[r²SCAN] Y8Co (P-62m): net magnetic moment μ = 0.00 μB/atom
[r²SCAN] BaIr2GeB (I4mm): elastic stiffness C11 = 226 GPa, elastic stiffness C12 = 86.2 GPa, elastic stiffness C13 = 46.9 GPa, elastic stiffness C33 = 102 GPa, elastic stiffness C44 = 39.8 GPa, elastic stiffness C66 = 110 GPa
[r²SCAN] NiRh2Zn (P4/mmm): average Bader charge of Ni = 0.25 e, average Bader charge of Rh = -0.36 e, average Bader charge of Zn = 0.48 e
[r²SCAN] Y2IrInC (P4/mmm): electron occupation of the 5p subshell per indium atom = 2.3, indium 5p band centre (filled states only, Fermi level at zero) = -2.38 eV, electron occupation of the 2p subshell per carbon atom = 3.3, carbon 2p band centre (filled states only, Fermi level at zero) = -4.31 eV